When orthorhombic Co₃Ni₄ [No. 71] is calculated with r2SCAN meta-GGA, the G is 96 GPa and the elastic modulus is 252 GPa.